DFT results

Q: What does DFT-LDA give for Ag₁₁AlAuSn₃ in P4/mmm, no. 123 (remark: doubtful)?
A: The DOS within ~0.4 eV of EF is 0.285 states/eV per atom.

Q: What does r2SCAN+SOC give for indium at the nickel position in CrB-type nickel monoboride (substitution level 1/12)?
A: The DOS within ~0.4 eV of EF is 0.377 states/eV per atom.

Q: What does MGGAC give for the (001) face of GeTaTi in I4/mmm, no. 139 (14.1-Å-thick slab)?
A: The work function φ is 3.67 eV.

Q: What does r2SCAN+SOC give for a neutral La-on-Cu antisite (next to 6 Cu and 6 La) in La3Cu8Zn in P3m1 (36-atom cell)?
A: The DOS within ~0.4 eV of EF is 0.531 states/eV per atom.

Task: estimate the SevenNet-l3i5 (machine-learned potential) result for a neutral Ni vacancy (site 4 of 4) in Hf2PdNi9 in P4/mmm (48-atom cell, from the pure elements).
Answer: formation energy 1.20 eV

Task: estimate the r2SCAN+SOC result for PtAu2 in I4/mmm.
Answer: DOS within ~0.4 eV of EF 0.480 states/eV per atom

Task: estimate the vdW-DF2 result for a neutral nitrogen vacancy (site 6 of 8) in ordered In₀.₇₅Ga₀.₁₂₅Al₀.₁₂₅N in Pm, no. 6 (32 atoms per supercell, pure elements as reference) (remark: doubtful: it includes the strain energy of another functional's geometry).
Answer: formation energy 0.89 eV

Q: What does r2SCAN+SOC give for a neutral sulfur vacancy (next to 2 Sn and 1 Ti) in S₈Sn₂TiW in C2/m, no. 12 (24 atoms per supercell, pure elements as reference) (remark: doubtful: it includes the strain energy of another functional's geometry)?
A: The formation energy is 0.70 eV.

Task: estimate the hybrid DFT (HSE06) result for the (110) face of AuCa₄N₂Sn in Amm2, no. 38 (4.3-Å-thick slab).
Answer: theoretical bandgap 0.00 eV

Task: estimate the DFT-LDA result for SSe₂Sr₆Te₃ in Cm, no. 8.
Answer: hole effective mass (harmonic mean over directions) 0.402 m0

Q: What does r2SCAN+D3(BJ)-ATM give for a sheet of W2Mo3S9Se?
A: The theoretical maximum bandgap in the neighbourhood of the Fermi energy is 1.722 eV and the theoretical highest occupied to lowest unoccupied eigenvalue gap is 1.722 eV.

Task: estimate the hybrid DFT (HSE06) result for sulfur at the tellurium position (6-fold site) in Nb₃Te₄ in P6₃/m, no. 176 (substitution level 1/16).
Answer: ΔE_sub -0.82 eV